Simulation summary

Task: estimate the r²SCAN result for MnFe2PtNi4 in Amm2.
Answer: density of states within about 0.4 eV of the Fermi level 0.579 states/eV per atom, spin polarisation near the Fermi level -52.86 %, shear modulus (Hill average) 80.70 GPa, Young's modulus (Hill average) 212.0 GPa, largest spin moment on one atom 3.731 μB and energy of mixing from Mn3PtNi4 and Fe3PtNi4 in the Cmmm structure 11.45 meV/atom

Q: What does WC give for TaIrCu3Ni in R3m?
A: The density of states within about 0.4 eV of the Fermi level is 0.610 states/eV per atom.

Q: What does vdW-DF3-opt2 give for a neutral Se-on-Pt antisite (site 2 of 3) in Pt5Se8Te2 in P-3m1 (45-atom cell)?
A: The density of states within about 0.4 eV of the Fermi level is 0.317 states/eV per atom.

Task: estimate the r²SCAN result for Br_Se (4-fold site) in W4AlSe8 in F-43m (1 in 16) (remark: doubtful: the cells may differ in a second way, such as a distortion that only some of them made, so their differences needn't come from the stated change).
Answer: density of states within about 0.4 eV of the Fermi level 0.402 states/eV per atom

Q: What does r²SCAN+SOC give for Pd3Au8 in C2/m?
A: The density of states within about 0.4 eV of the Fermi level is 0.312 states/eV per atom.

Q: What does r²SCAN give for CrTiZrN3 in I4mm?
A: The density of states within about 0.4 eV of the Fermi level is 0.359 states/eV per atom, the spin polarisation near the Fermi level is -3.10 % and the largest spin moment on one atom is 2.604 μB.

Task: estimate the HSE06 result for Sr2Pd4ZnSi3 in P-4m2.
Answer: density of states within about 0.4 eV of the Fermi level 0.403 states/eV per atom

Q: What does rev-vdW-DF2 give for neutral Y_Ag in YAgAl in P-6m2 (36-atom cell)?
A: The density of states within about 0.4 eV of the Fermi level is 0.655 states/eV per atom.

Task: estimate the HSE06 result for Mg4Rh8AlSi3 in Pm-3m.
Answer: density of states within about 0.4 eV of the Fermi level 0.142 states/eV per atom and energy of mixing from MgRh2Si and MgRh2Al in the Fm-3m structure -32.34 meV/atom

Q: What does N12 give for a neutral W-on-Pd antisite (site 1 of 5) in WPd12Sn3 in P4/mmm (32-atom cell)?
A: The density of states within about 0.4 eV of the Fermi level is 0.542 states/eV per atom.

Q: What does PBEsol give for Cs2IrBr5 in P4/mmm?
A: The density of states within about 0.4 eV of the Fermi level is 0.737 states/eV per atom, the spin polarisation near the Fermi level is -21.07 % and the largest spin moment on one atom is 0.397 μB.

Q: What does PBEsol give for Pt_Nb (12-fold site) in Nb5Se4 in I4/m (6.67% Pt)?
A: The density of states within about 0.4 eV of the Fermi level is 0.537 states/eV per atom.